Simulation summary

At the RPBE//rev-vdW-DF2 level, the reaction Ru(C6H6)(chd)* → Ru(chd)* + C6H6* on Ru(0001) precovered with 5.0 O per nm² (1.59 nm² cell, chd: 1,3-cyclohexadiene) (remark: the clean surface's value is doubtful; DFT didn't follow the whole path; the saddle is mainly another motion than the bond's breaking) shows a transition-state destabilisation relative to the clean surface, both energies referenced to the gas (positive = less stable) of 0.68 eV.
At the optB88-vdW//rev-vdW-DF2 level, the dissociation of adsorbed HCOOH into adsorbed HCOO and H on F-precovered Mo(110) (10.7 F atoms per nm²) (A = 1.12 nm²) (remark: the same calculation in rev-vdW-DF2 missed its lab check on clean surfaces' barriers; the layer has a lower arrangement that the search missed; the barrier may be too high, as the path starts above the reactants' lowest state) shows a transition-state destabilisation relative to the clean surface, both energies referenced to the gas (positive = less stable) of 0.42 eV.
At the optB88-vdW//rev-vdW-DF2 level, the reaction Rh(C2H4)2(acac)* → Rh(CH3C(O)CHC(CH2)O)(C2H4)2* + H* on Rh(111) precovered with 23.5 B per nm² (1.57 nm² cell, acac: acetylacetonate) (remark: the same calculation in rev-vdW-DF2 missed its lab check on clean surfaces' barriers; the layer has a lower arrangement that the search missed; the search may have missed a lower arrangement of the layer; it binds differently on the clean surface; the clean surface's cell may differ in width) shows a transition-state destabilisation relative to the clean surface, both energies referenced to the gas (positive = less stable) of 1.20 eV.